DFT results

According to ωB97M-V//ωB97X-D3(BJ), the gas-phase reaction SiCl(CH3)3 + SiH(OSiH3)3 → SiH(CH3)3 + SiCl(OSiH3)3 (second reactant: a molecular model of a hydride; surface modeled: silica) (remark: not checked against measurements) has a Δ<sub>r</sub>G(100 °C, 1 bar) of 7.0 kJ/mol, a Δ<sub>r</sub>G(200 °C, 1 bar) of 6.8 kJ/mol, a Δ<sub>r</sub>G(300 °C, 1 bar) of 6.6 kJ/mol and a Δ<sub>r</sub>G(400 °C, 1 bar) of 6.6 kJ/mol.

At the r2SCAN level, the beryllium–silicon complex (Be<sub>Ga</sub>–Si<sub>In</sub>) in CuAu-I ordered In<sub>0.5</sub>Ga<sub>0.5</sub>As in P-4m2 (In and Ga in alternate (001) planes (the real alloy is mostly random), charge 0, atom: Si with 4 As at 2.40 to 2.42 Å, part of the defect) shows a Si Bader charge q (ground state) of 1.08 e.